Computed values

* BaGa₄Se₇ (BGSe) [#31]: r²SCAN+rVV10 barium electric field gradient (V_zz) 2.76 ×10²¹ V/m², EFG asymmetry parameter η at the Ba site 0.43, magnitude of C_Q(Ba) 15.7 MHz, highest ν_NQR(Ba) 8.11 MHz
* SrLiP [#187]: r²SCAN shifted to the HSE06 gap calculated excess of the optical onset over the energy gap 0.34 eV, optical absorption edge at 10 μm⁻¹ (direct transitions only) 2.42 eV, linear absorption coefficient (direct transitions, 589 nm) 5.9 per μm, photovoltaic efficiency limit of a 0.5 μm film from direct optical transitions 20.9 %
* Ga₂AgCuPo₂Se₂ [#5]: r²SCAN+rVV10 polonium electric field gradient (V_zz) -65.3 ×10²¹ V/m², EFG asymmetry parameter η at the Po site 0.68, selenium electric field gradient (V_zz) -18.0 ×10²¹ V/m², EFG asymmetry parameter η at the Se site 0.63
* Mg₁₅Sc [#187]: r²SCAN lightness (L*) 93, CIELAB a* 0.00, color parameter b* -1, chroma in the CIE L*a*b* colour space 1